Computed values

## tetragonal BaCuIn2Ge (I4mm, no. 107)
r2SCAN results
interband contribution to ε_2 at 3 eV: 15
interband contribution to ε_2 at 5 eV: 5.5

## orthorhombic Sc2SnP (Cmcm, no. 63)
r2SCAN results
interband contribution to ε_2 at 0.5 eV: 26
interband contribution to ε_2 at 0.75 eV: 16
interband contribution to ε_2 at 1 eV: 11
interband contribution to ε_2 at 1.25 eV: 13
interband contribution to ε_2 at 1.5 eV: 12
interband contribution to ε_2 at 2 eV: 15

## orthorhombic VFeCoRu (Pmmm, no. 47)
r2SCAN results
interband contribution to ε_2 at 3 eV: 28
interband contribution to ε_2 at 5 eV: 9.0

## tetragonal Rh5SnSi (P4/mmm, no. 123)
r2SCAN results
interband contribution to ε_2 at 3 eV: 17
interband contribution to ε_2 at 5 eV: 7.2